DFT results

Au at the Ni position (Au_Ni) (11-fold site) in HfNi6Ge4 (P-6m2) (sublattice concentration 1/18) was studied in SCAN+rVV10, where its density of states within about 0.4 eV of the Fermi level equals 0.474 states/eV per atom. In2AgSbTe2 (Cmc21) was studied in hybrid DFT (HSE06), where its electron effective mass equals 0.07 m_e. Cd substituting for Cu in Hf6PdCu (C2/m) (1 in 4) was studied in BEEF-vdW (remark: doubtful: it includes the strain energy of another functional's geometry), where its substitution energy equals 0.57 eV. A neutral vacant Ge site (Va_Ge) (next to 2 Si and 2 Sn) in SnSi3CGe3 (Pmm2) (32-site supercell, all Δμ = 0 relative to the elemental phases) was studied in DFT (PBEsol), where its formation energy equals 0.36 eV.